First-principles data

Task: estimate the GAM result for tetragonal FeRhZr$_2$ (No. 123).
Answer: wavenumber of the lowest-lying optical phonon at the Brillouin zone centre (negative if imaginary) 116.8 cm-1

Q: What does HSE06 give for tetragonal Al$_5$NiPt$_4$ (No. 123) (remark: doubtful: it includes the strain energy of another functional's geometry)?
A: The formation energy is -1.02 eV atom⁻¹.

Task: estimate the PBEsol result for CoAlSi (P21/m).
Answer: wavenumber of the lowest-lying optical phonon at the Brillouin zone centre (negative if imaginary) 181.3 cm-1

Q: What does PET-OMAD-S (machine-learned potential) give for hexagonal MoN$_2$Ti (No. 174)?
A: The Hill shear modulus is 144.0 GPa, the Hill-averaged Young's modulus is 368.6 GPa, the c$_{11}$ is 444.9 GPa, the c$_{12}$ is 235.3 GPa, the c$_{13}$ is 139.6 GPa and the c$_{33}$ is 599.5 GPa.

Task: estimate the HSE06+BSE result for tetragonal FSY (No. 129).
Answer: binding energy of the first direct exciton 0.551 eV and n(589 nm) with excitonic effects 2.457

Q: What does DD-RSH-CAM give for triclinic AgAl$_2$C$_2$Cl$_8$CuO$_2$ (No. 1) (under uniaxial strain of +1.5% in the [010] direction, other dimensions fixed)?
A: The calculated electronic band gap is 8.42 eV.

Task: estimate the LDA result for orthorhombic AgBaGa$_2$In (No. 44).
Answer: DOS within ~0.2 eV of E$_F$ 0.393 states/eV per atom

Q: What does PBEsol give for gamma-AlTi (No. 123)?
A: The DOS within ~0.2 eV of E$_F$ is 1.280 states/eV per atom and the average Fermi velocity is 2.790 10⁵ m/s.

Task: estimate the r²SCAN+D3(BJ)-ATM result for monoclinic Hf$_2$O$_6$Ti (No. 12).
Answer: reciprocal of the direction-averaged inverse hole effective mass 3.162 m0

Task: estimate the PET-MAD-S 1.6 (machine-learned potential) result for Ti3TaMoAl (I4/mmm) (remark: without LO-TO splitting).
Answer: top zone-centre optical mode 320 cm-1

Q: What does r2SCAN give for monoclinic CoCuNi$_2$ (No. 10)?
A: The volume is 10.8 Å³ per atom.

Task: estimate the PBEsol result for rhombohedral Co$_2$PdSn$_4$ (No. 166) (under biaxial strain of +1.5% in the (0001) plane).
Answer: calculated electronic band gap 0.00 eV

Task: estimate the PBEsol result for hexagonal AuCoP$_2$Sr$_2$ (No. 187).
Answer: volume 21.0 Å³ per atom

Q: What does PET-OMat-S (machine-learned potential) give for monoclinic C$_2$CaN$_2$Se$_2$ (No. 15) (+2.4% uniaxial strain parallel to [010])?
A: The wavenumber of the lowest-lying optical phonon at the Brillouin zone centre (negative if imaginary) is -61.57 cm-1.

Task: estimate the r2SCAN result for tetragonal AuPdTi (No. 107) (under biaxial strain of -1% in the (110) plane).
Answer: wavenumber of the lowest-lying optical phonon at the Brillouin zone centre (negative if imaginary) 128.6 cm-1

Q: What does HSE12 give for Zr2GaP (R-3m)?
A: The volume is 19.2 Å³ per atom.

Task: estimate the SCAN+rVV10 result for orthorhombic PbV$_5$ (No. 65).
Answer: calculated electronic band gap 0.00 eV

Task: estimate the mBEEF result for L21 Mn$_2$SiTi (remark: doubtful).
Answer: DOS within ~0.2 eV of E$_F$ 0.655 states/eV per atom, average Fermi velocity 2.481 10⁵ m/s, DOS spin polarization near E$_F$ -99.03 % and maximum site-projected spin moment 1.335 μB

Task: estimate the LDA result for tetragonal AlB$_4$N$_5$ (No. 119).
Answer: average high-frequency dielectric constant 4.713, orientationally averaged refractive index in the long-wavelength limit 2.171 and optical anisotropy Δn (n$_e$ − n$_o$) 0.002

Task: estimate the HISS result for HfZrTiS6 (P3m1) (+1.5% uniaxial strain along [11-20]) (remark: doubtful: the cells may differ in a second way, such as a distortion that only some of them made, so their differences needn't come from the stated change).
Answer: calculated minimum direct energy gap 1.628 eV

Q: What does PBEsol give for BeCdSSe (R3m)?
A: The c$_{13}$ is 44.28 GPa, the c$_{33}$ is 153.9 GPa, the c$_{44}$ is 24.18 GPa, the Hill-averaged Poisson ratio is 0.320, the polycrystalline longitudinal sound velocity is 4.557 km s⁻¹ and the polycrystalline transverse sound velocity is 2.344 km s⁻¹.

Task: estimate the PBEsol result for orthorhombic AgAuO$_2$ (No. 63) (remark: doubtful: it relaxed to a cell whose proportions differ from the given one's by over 8%; without LO-TO splitting).
Answer: top zone-centre optical mode 532 cm-1

Task: estimate the HSE06 result for ScRh2NiB (P4/mmm) (-3% biaxial strain in the (110) plane).
Answer: wavenumber of the lowest-lying optical phonon at the Brillouin zone centre (negative if imaginary) 80.32 cm-1

Task: estimate the HSE06 result for orthorhombic AlB$_4$Zr (No. 51) (periodic 2/2 multilayer).
Answer: formation energy -0.50 eV atom⁻¹